DFT results

At the PBE level, intermetallic YAg2 in I4/mmm, #139 shows an electronic DOS in a window of about ±0.2 eV centered on the Fermi energy of 0.430 states/eV per atom, a Fermi-surface average of vF of 5.564 10⁵ m/s, a free-carrier plasma energy averaged over all directions of 4.452 eV, an in-plane Drude plasma frequency of 4.588 eV, a c-axis Drude plasma frequency of 4.169 eV and a bulk resistivity × MFP, directional mean of 16.38 10⁻¹⁶ Ω m². At the r2SCAN+D3(BJ) level, intermetallic SrIn in Pm-3m, #221 shows an electronic DOS in a window of about ±0.2 eV centered on the Fermi energy of 0.513 states/eV per atom and a Fermi-surface average of vF of 8.521 10⁵ m/s. According to rSCAN, CsPbI3 in I4/mcm (+2.4% uniaxial strain along [100]) has a calculated Eg of 1.7 eV. According to SCAN, intermetallic WRh in P-6m2, #187 has a mean atomic volume of 14 Å³/atom. At the GW (G₀W₀@PBEsol) level, In5AlP6 (indium aluminum phosphide) in P-4m2, #115 (P = 6 GPa) shows a calculated Eg of 2.0 eV. According to PBEsol, a two-dimensional crystal of Mo3WS8 (molybdenum tungsten sulfide) (biaxial strain ε∥ = +1.6%) has a VBM depth below vacuum of 5.7 eV. According to PBEsol, a two-dimensional crystal of PdTaNbSe6 (palladium tantalum niobium selenide) has an electronic DOS in a window of about ±0.2 eV centered on the Fermi energy of 0.179 states/eV per atom. According to LDA, SbI3 in P-31m, #162 has a calculated Eg of 1.6 eV. As measured, SbI3 (R-3) has a band gap of 2.3 eV. At the optB88-vdW level, MoWGe2Si2 in Cm, #8 (remark: doubtful: it includes the strain energy of another functional's geometry) shows an E_f of -0.1 eV atom⁻¹. At the PBE+D3(BJ) level, intermetallic SrSn2 in P4_332, #212 shows an electronic DOS in a window of about ±0.4 eV centered on the Fermi energy of 0.267 states/eV per atom. At the LDA level, GeGa2Te4 in I-4m2, #119 (lattice parameters set to GeSb2Te4 values) shows an electronic DOS in a window of about ±0.2 eV centered on the Fermi energy of 0.664 states/eV per atom. According to r2SCAN, Cd3Hg3SeTe5 in P3m1, #156 has a density of 6.667 g cm⁻³, a mean nearest-neighbour distance of 2.800 Å, a lattice parameter a of 4.594 Å, a length of lattice vector c of 22.57 Å and a mean distance d_avg of the 4 nearest atoms from the Cd site of 2.811 Å.